We ran PBEsol on NbZrAs (space group I4/mmm) and found that its V/N is 18 A^3/atom. We ran WC on AgCs3Te (space group P63/m) and found that its V/N is 44 A^3/atom.